Compound & Space group & Case & Functional & Electron affinity χ [eV] \\
\hline
Cs2Zn2STe2 & C2/m & (110) surface, 8.2 Å film & DFT-LDA & 1.94 \\